We ran r2SCAN on orthorhombic YSc3Cu2 [Pmc21, No. 26] and found that its N(E_F) is 0.87 per eV per atom. When cubic SrAg4F12 [Im-3m, No. 229] is calculated with r2SCAN, the N(E_F) is 0.35 per eV per atom.